Calculated properties

Hf on Si's site next to interstitial Na in alpha-quartz SiO2 (P3221) (net spin 0 μB at charge +1 and 1 μB at charge 0) was studied in HISS (remark: one charge is never the lowest (negative U); this method missed its lab check), where its donor level (+1/0) above Ev equals 7.62 eV and its donor level (+1/0) below Ec equals 1.35 eV.

Within r2SCAN+rVV10, the reaction AlMe3 → AlMe2* + Me* (dissociative adsorption) on bare Al(111) (1.10 nm² cell) is found to have a TS bond length of the Al–C bond that is cleaved of 2.79 angstrom and a lower bound on the imaginary mode frequency at the first-order saddle point of 89 1/cm.

Within TASK, a Ga vacancy with added 2 H near the interface of Al2SiO5 on GaN(0001) (3.5 Å into the GaN from interface 1, the Ga face, (0001), of GaN against Al2SiO5) (remark: one site in one model; includes a wider rearrangement of the stack; an unsure charge correction; the same calculation in HSE06 missed its lab check) is found to have a (+4/+3) charge transition level above the VBM of GaN of 0.26 eV, a (+3/0) charge transition level above the VBM of GaN of 0.70 eV and a (+3/-1) charge transition level above the VBM of GaN of 0.72 eV.

Within r²SCAN, an O atom (bonded to 2 In and 1 Ga; 3.70 Å from the defect) at an O vacancy (charge +2; the missing O was bonded to 3 In; nearest metals In at 2.2 Å, In at 2.3 Å, In at 2.4 Å, Ga at 3.6 Å and Ga at 3.8 Å) in amorphous indium-gallium oxide (3:1 In:Ga) (remark: such values missed their lab check; a learned potential made the glass; includes a lasting rearrangement of the glass) is found to have a C_Q (e²qQ/h) of ¹⁷O of 4.31 MHz and an electric field gradient asymmetry parameter of 0.65.

Within rev-vdW-DF2, AlH on Al/Ru-terminated RuAl(110) is found to have a net QTAIM charge on the adsorbate of 0.74 e, a ΔΦ_ads at an area of 1.01 nm² per adsorbate of -0.30 eV and a harmonic ν_max of the adsorbate of 1593 1/cm.

Within r²SCAN, an O atom (bonded to 3 In; 2.99 Å from the defect) at interstitial H (charge -1; as a hydroxyl; nearest metals In at 2.4 Å, Zn at 2.5 Å, Zn at 2.5 Å, In at 2.6 Å and Zn at 3.4 Å) in amorphous indium-zinc oxide (1:2 In:Zn) (remark: not checked against measurements; a learned potential made the glass; it may ionize in a larger cell; metals trap two of the electrons, and in HSE06 such forms are almost never as stable as charge +1; without the cell's charged background, about 0.2 eV higher per unit of positive charge; with the core hole its sign may differ) is found to have an initial-state ΔBE(O 1s) vs. the O mean in the defect-free film of -0.43 eV and an initial-state contribution to the O 1s binding energy shift, referenced to the same atom with no defect present of 0.11 eV.

Within r²SCAN, P_Ga substitutional defect at a 30° Shockley partial with As core in GaAs (#216) (Burgers vector 1/6⟨112⟩, line along ⟨110⟩, glide plane (111), core structure: glide set, with its core atoms paired along the line, one defect per 16.0 Å of line) is found to have a shortest interatomic distance to P at the core in charge state 0 of 2.41 angstrom, a Löwdin atomic charge of P at the dislocation core (defect charge state 0) of 0.13 e, a lowest-energy site to core center distance (q = 0) of 1.8 angstrom and a Voronoi excess volume, before segregation, of its most favourable core site at charge 0 of 8.4 %.

interstitial O near the interface of amorphous HfO2 on amorphous In3GaZn2O8 (5.4 Å into the amorphous In3GaZn2O8 from interface 2, bonded to 2 O at charge +2, bonded to 2 In + 1 Zn at charge -2) was studied in HSE (remark: one site in one model; a metastable level; the glass itself may hold the carrier; its depth differs with its charge; this method missed its lab check; includes rebonding), where its vertical transition level relative to the a-In₃GaZn₂O₈ valence band maximum, q = +1 → 0 equals 3.05 eV, its relaxation energy after the vertical transition from charge +1 to 0 equals 2.43 eV and its ΔQ between the relaxed geometries of charge states +1 and 0 equals 15.5 amu^½ Å.

Within rev-vdW-DF2, the band of the N-H stretch of weakly hydrogen-bonded NH bonded to two Si (3 modes per cell) at the reacting site after the step N-H* + HfCl4 → N-HfCl3* + HCl on β-Si₃N₄(101̄0) surface terminated with 4.5 NH₂ and 4.5 NH per nm² (1.3 nm² surface cell) (remark: the product may have lower forms) is found to have an average length of the bonds undergoing the stretching vibration of 1.024 angstrom.

Within vdW-DF2, the MoF₆ + bare TiN(111) (Ti-terminated) system (intact molecule, surface coverage 1.08 nm^-2) (remark: the same calculation in r2SCAN+rVV10 missed its lab check; at best metastable, as a reacted form is lower in r2SCAN+rVV10) is found to have an energy of adsorption, negative when adsorption is favorable of -4.68 eV.

vacant O site in amorphous In–Zn oxide (In:Zn = 2:1) (Fermi level at the conduction band edge, relative to ½O₂) was studied in HISS (remark: a learned potential made the glass; not checked against measurements), where its SD of E_form over sites (charge state +2) equals 0.48 eV.

Aluminum replacing magnesium adjacent to interstitial hydrogen in MgO (charge 0, Cs symmetry, local vibrational mode: the highest of 4) was studied in HSE06 at r2SCAN's lattice, where its harmonic wavenumber for a supercell of 78 lattice sites with single-k-point sampling equals 1829 1/cm.

Within optB88-vdW//rev-vdW-DF2, CH₃NCCH₂* → CH₃N* + CH₂C* on Al-terminated Ni₂Al₃(101̄1) (remark: not checked against measurements) is found to have a surface reaction energy ΔE, each adsorbate in its own cell of -0.57 eV.

Within a mean-field microkinetic model on rev-vdW-DF2 (worse than guessing on published processes), thermal ALD of NiAl on Al-terminated NiAl(100) from Ni(CH2CHCH2)Cp, then AlH(CH3)2 (doses: 10 Pa for 2 s then 100 Pa for 10 s, with 5 s purges) (remark: this model missed its lab check; growth from the precursor alone may be false; the precursor already loosens a ligand as it lands; the model has no sink for the precursor's carbon, so any that stays limits growth; saturation is unsure, as dense layers rebuild the surface; by-products leave only because the model's crowding weakens their binding; the cycles deposit an excess of the co-reactant's metal, off the film's composition, with solid C favoured; the amount may depend on the film's assumed reach; the co-reactant alone keeps depositing its own metal) is found to have a net growth per cycle (GPC) of Al at 300 °C of 470000 atoms/nm² and a net growth per cycle (GPC) of Ni at 300 °C of 5.6 atoms/nm².

Within HSE, boron replacing silicon adjacent to gallium replacing silicon in 4H-SiC (#186) (4H polytype, charge -1, spin 1/2, on the hexagonal site of Si and the hexagonal site of Si, about C1 symmetry, nucleus: C with 3 Si at 1.85 to 1.87 Å and 1 Ga at 1.98 Å, 3.29 Å from the atom with the most spin) is found to have a ¹³C hyperfine tensor eigenvalue with the smallest absolute value of -0.57 MHz, a principal ¹³C hyperfine coupling constant of intermediate magnitude of -0.67 MHz, a largest-magnitude principal value of the ¹³C hyperfine tensor of 20.6 MHz and a core contribution to A_iso(¹³C) of -7.89 MHz.

the dissociation of adsorbed N₂H₄ into adsorbed NH₂NH and H on CO-precovered Mo(321) (9.0 CO per nm²) (supercell area of 1.11 nm²) was studied in r2SCAN+rVV10//rev-vdW-DF2 (remark: the same calculation in rev-vdW-DF2 missed its lab check on clean surfaces' barriers; the layer rearranges into a lower form than its reference; the layer has a lower arrangement that the search missed; counts from the reactant's rearranged layer; the search may have missed a lower arrangement of the layer), where its activation energy from the adsorbed reactant equals 1.31 eV.

The reaction O-H* + InMe2(dmp) → O-InMe(dmp)* + CH4 (first ligand exchange; dmp = 3-dimethylaminopropyl) on hydroxylated rutile SnO₂(110) with 4.7 terminal OH and 4.7 bridging OH per nm² (1.29 nm² supercell) was studied in HSE06-D3(BJ)//r2SCAN+rVV10 (remark: r2SCAN+rVV10 missed its lab check on barriers; a barrierless path may exist; a higher saddle may lie on the way; other bonds change too; sensitive to the slab's thickness), where its forward reaction barrier from the adsorbed state equals 0.29 eV, its transition-state energy relative to the separated reactants equals -0.47 eV, its reverse barrier height with respect to the products in their adsorbed state equals 1.72 eV and its overall reaction barrier, maximum energy rise from any state to a subsequent state, including product desorption equals 0.29 eV.

A surface Hf atom (bonded to 5 O and F, and to N of the adsorbate; 3.4 Å below the adsorbate-free surface's top heavy atom) beside intact adsorbed SiMe2(NMe2)2 on amorphous HfO2 with 6.7 F per nm² (coverage 0.84 per nm²) was studied in HSE06 ΔSCF on r2SCAN+rVV10 geometries (remark: its lab check passed, but had no case like this; one small patch, and a learned potential made the glass; the surface is metastable, as it has a lower form; its calibration, in a metal, may not carry over; less sure for a transition metal in a compound), where its EB(Hf 4f7/2) (adsorbate-free surface E_vac = 0, calibrated to one experimental line) equals 22.35 eV.

Nitrogen replacing oxygen adjacent to silicon replacing aluminum in sapphire (Al₂O₃) (charge +1, spin 1/2, about C1 symmetry, nucleus: O with 4 Al at 1.85 to 2.02 Å, 2.69 Å from the atom with the most spin) was studied in HSE, where its l = 1 component of the spin population in the atom's PAW sphere equals 0.026 electrons.

Pbcn-phase HfO₂ with Si and Ce substituting 3.12% and 3.12% of the cations, respectively (fully relaxed Hf₃₀SiCeO₆₄ supercell, one special quasi-random structure) was studied in HSE06 on r2SCAN+rVV10 geometries (remark: not checked against measurements), where its energy difference from the polar Pca2_1 phase, E − E(Pca2_1) equals -13.7 meV per formula unit.

Within rev-vdW-DF2, an ordered monolayer of the alkyne C14H26 (R-C≡CH → RCC* + ½ H2, R = dodecyl) on adsorbate-free Ni(111) surface (packing density 4.81 molecules/nm², 1 per supercell) (remark: this kind of calculation missed its lab check; such changes were mostly too negative) is found to have a work function shift relative to the uncoated surface of -1.51 eV.

solid Cr(C4H7)(C5H5)(CO)2 (C4H7 has SMILES C=C([CH2-])C) (molecular crystal, space group P21/c, 4 formula units per primitive cell) was studied in r2SCAN+rVV10//rev-vdW-DF2 (remark: the same calculation in rev-vdW-DF2 missed its lab check on differences between like compounds), where its static-lattice sublimation energy equals 106.9 kJ mol⁻¹ and its enthalpy change on sublimation at 298 K equals 100.7 kJ mol⁻¹.

an Si_Hf + V_O complex at the (010)-plane 180° domain wall in Pca2₁ orthorhombic HfO₂ (tetragonal mode preserved across the wall, polar layers in registry, charge state 0, defect pair at (0, 0, 0) and (0.25, -0.25, 0.25) in the nonpolar parent cell, 3-fold coordinated O site, one pair per 53 Å² of wall, wall motion with O remaining inside its cation tetrahedron) was studied in HSE06 on r2SCAN+rVV10 geometries (remark: not checked against measurements; the defect partly reverses its neighbours; the wall slides freely from some places; only estimated from the clean wall's barrier), where its ΔE_barrier for the DW to pass the defect, overall, easier direction equals 1.212 eV and its overall activation energy for the domain wall to cross the defect, harder direction equals 1.398 eV.

A surface O atom (bonded to H and 3 Y; 0.2 Å above the adsorbate-free surface's top heavy atom) beside reacted MeOH (split into CH3O (on Y) and H (on O)) on bare bixbyite Y2O3(111) (coverage 0.52 per nm²) was studied in PBEsol ΔSCF on r2SCAN+rVV10 geometries (remark: its lab check passed, but had no case like this; other products may be lower), where its EB(O 1s) (adsorbate-free surface E_vac = 0, calibrated to one experimental line) equals 536.53 eV and its XPS chemical shift of O 1s from the substrate component equals 2.49 eV.